First-principles data

vdW-DF-C09 predicts that CaCu5-type LaCo5 (+2.4% biaxial strain parallel to (11-20)) has a calculated band gap of 0.0 eV.